Pd$_{2}$AuSn$_{2}$ [C2/m]; HSE12s; calculated band gap 0.00 eV
TiNb$_{3}$ [P4/mmm]; PET-OMAD-S (machine-learned potential); formation energy 0.03 eV/atom
PbSnZnBeAs4 [I-4, #82]; DFT (r2SCAN); volume 24.3 Å³/atom
MgZnO$_{2}$ [P$\bar{4}$m2]; DFT-PBEsol; volume 11.8 Å³/atom
TiAgAu [I4mm]; hybrid DFT (HSE06); density of states within about 0.2 eV of the Fermi level 0.321 states/eV per atom; spin polarisation near the Fermi level 31.51 %; largest spin moment on one atom 0.621 μB
HfZrRu2Sb2 [P-4m2]; rVV10; density of states within about 0.2 eV of the Fermi level 1.370 states/eV per atom
V2CSi [Pmn21]; hybrid DFT (HSE06); density of states within about 0.2 eV of the Fermi level 0.276 states/eV per atom
Fe$_{2}$Ni$_{3}$Pt [P4/mmm]; SevenNet-l3i5 (machine-learned potential); volume 12.0 Å³/atom
CdLaAuGa [F$\bar{4}$3m]; DFT (LDA); density of states within about 0.2 eV of the Fermi level 0.383 states/eV per atom
TaNbCo$_{6}$Al$_{4}$ [I4/mmm], (001) in-plane biaxial strain of -0.75%; HSEsol; volume 11.6 Å³/atom
Cd4SSeTe2 [Amm2]; DFT (LDA); formation energy -0.45 eV/atom
HfZr2NbN4 [Pmmm]; SevenNet-l3i5 (machine-learned potential); shear modulus (Hill average) 110.1 GPa; Young's modulus (Hill average) 289.1 GPa; Poisson's ratio (Hill average) 0.314; longitudinal speed of sound in a polycrystal 6.734 km/s; transverse speed of sound in a polycrystal 3.510 km/s; elastic Debye temperature 512.9 K